First-principles data

* aqueous oxidation of the Si-Si bond of SiH3-SiH3 (a cluster model of silicon) by H2O2 with H3O⁺, microsolvated by 3 additional waters, 1 M etchant with its components preassociated, oxidation in a single step: DLPNO-CCSD(T)/CBS//B3LYP-D4 plus ωB97M-V/SMD solvation (remark: this method missed its lab check) TS free energy vs. isolated reactants (2 new Si-O bonds, Si-Si and O-O cleaved, 2 H transfers) at 25 °C 135.5 kJ mol⁻¹
* aqueous cleavage of the Al-O bond of [Al(OH)3-OSi(OH)3]⁻ (a cluster model of a silicate of Al) by water, 3 extra explicit H2O, pure water, hydrolysis reaction: LC-ωPBE-D3(BJ)/SMD//B3LYP-D4 (remark: this method missed its lab check; includes the metal's uptake of water; the metal may hold too few waters; forms with a further bridge, which can be much lower, were left out) ΔG‡ (Al–O cleavage, 25 °C, vs. separated reactants) 57.7 kJ mol⁻¹
* H₃O⁺-assisted hydrolysis of the Zr–N bond of Zr(OH)₃-NH₂ (a model cluster for the oxidized zirconium nitride surface) in water, 1 M etchant, +3 explicit H2O, hydrolytic cleavage: ωB97M-V/SMD//B3LYP-D4 (remark: this method missed its lab check; includes the metal's uptake of water; the metal may hold too few waters) relative free energy of the transition state with respect to the separated reactants, Zr-N scission and H transfer at 25 °C -78.5 kJ mol⁻¹, ΔGPC relative to isolated reactants (T = 25 °C) -134.2 kJ mol⁻¹
* Ge-Ge bond oxidation by aqueous H₂O₂ in wet etching of germanium (modeled as a GeH₂(GeH₃)-GeH₃ cluster), +3 explicit H2O, 1 M etchant, 1-step oxidation: ωB97M-V/C-PCM//B3LYP-D4 (remark: this method missed its lab check) ΔG‡ (separated-reactant reference), 2 Ge-O bonds form while Ge-Ge and O-O break, 25 °C 180.3 kJ mol⁻¹
* the aqueous cleavage of the Ga-O bond of [Ga(OH)3-OSi(OH)3]⁻ (a cluster model of a silicate of Ga) by OH⁻, 3 further explicit waters, etchant at 1 mol/L, hydrolysis: r2SCAN-D4/SMD//B3LYP-D4 (remark: this method missed its lab check; continuum solvation is poor at so high a charge; includes the metal's uptake of water; the metal may hold too few waters; forms with a further bridge, which can be much lower, were left out) ΔG‡ (Ga–O cleavage, 25 °C, vs. separated reactants) 20.2 kJ mol⁻¹
* cleavage of the Si–Br bond in the Si(SiH₃)₃–Br cluster model of halogen-etched silicon by OH⁻ in aqueous solution, 6 additional explicit water molecules, 1 M etchant, direct pathway without adduct formation: ωB97M-V/SMD//B3LYP-D4 (remark: this method missed its lab check; no saddle was found, so a constrained structure stands in for it) G(TS) − G(separated reactants) for Si–O bond making, Si–Br bond breaking and 2 H transfers at 25 °C 29.8 kJ mol⁻¹
* the aqueous cleavage of the Sn-O bond of Sn(CH3)2(OH)-OSn(OH)2CH3 (a cluster model of a tin-oxo resist) by OH⁻, 3 further explicit waters, etchant at 1 mol/L, hydrolysis: PBE0-D3(BJ)/SMD//B3LYP-D4 (remark: this method missed its lab check; no saddle was found, so a constrained structure stands in for it; includes the metal's uptake of water; the metal may hold too few waters; forms with a further bridge, which can be much lower, were left out) ΔG‡ (Sn–O cleavage, 25 °C, vs. separated reactants) -6.5 kJ mol⁻¹
* oxidation of the Ge-Ge bond in the SiGe cluster model GeH(GeH₃)(SiH₃)-GeH₃ by aqueous H₂O₂, +3 explicit H2O, 1 M etchant, 1-step oxidation: ωB97M-V/C-PCM//B3LYP-D4 (remark: this method missed its lab check) ΔG‡ (separated-reactant reference), 2 Ge-O bonds form while Ge-Ge and O-O break, 25 °C 175.6 kJ mol⁻¹
* oxidation of the Ge–Si bond in GeH₂(SiH₃)-SiH₃ (a cluster model of SiGe) by aqueous H₂O₂ in the presence of H₃O⁺, microsolvated by 3 additional waters, 1 M etchant with its components preassociated, oxidation in a single step: ωB97M-V/SMD//B3LYP-D4 (remark: this method missed its lab check) TS free energy vs. isolated reactants (Ge-O and Si-O made, Ge-Si and O-O broken, with 2 H transfers) at 25 °C 130.5 kJ mol⁻¹